Simulation summary

EV93 predicts that AgCoCl3 (space group Cmc21) (remark: not the ground state) has a magnetic moment of 0.6 μB per atom.
DFT-LDA gives CoRu₇(112̄0) (space group #187) (5.4-Å-thick slab) a magnetic moment of 0.2 μB per atom.
MS-B86bl gives Zr₄N(110) (space group #64) (11.1-Å-thick slab) a density of states within about 0.2 eV of the Fermi level of 0.935 states/eV per atom.
MACE-MPA-0+D3(BJ) (machine-learned potential) gives a neutral bismuth antisite on the tellurium site in Bi₂Sr₃S₄Te₂ (space group #166) (33-atom supercell, elemental reference states) a formation energy of 1.0 eV.
MS0 predicts that InHg₂CuSe₄(010) (space group #8) (10.5-Å-thick slab) has an ionization energy of 5.0 eV.
GGA-PBEsol gives VTi₂S₃ (space group #182) a formation energy of -1.4 eV per atom.
PBEsol0 predicts that substitutional indium on the zinc site in Al₂Zn₃Se₆ (space group #146) (with 8.33% indium) has a computed widest gap near the Fermi level of 1.956 eV and a largest spin moment on one atom of 0.207 μB.
r²SCAN predicts that Al₂In₂NP₃(112̄0) (space group #156) (5.8-Å-thick slab) has a computed band gap of 1.3 eV.
WC predicts that a neutral calcium antisite on the zinc site in Ga₃ZnCa (space group #119) (25-atom supercell, elemental reference states) (remark: doubtful: it includes the strain energy of another functional's geometry) has a formation energy of 0.8 eV.
HSE gives the (100) surface of W3Mo (space group I4/mmm) (8.9 Å film) a work function of 4.9 eV.
r²SCAN+SOC gives half-Heusler NiTiSb a density of states within about 0.4 eV of the Fermi level of 1.140 states/eV per atom.
r²SCAN gives F substituting for O (site 1 of 7) in ThTa2O7 (space group C2/m) (1 in 28) a substitution energy of 0.9 eV.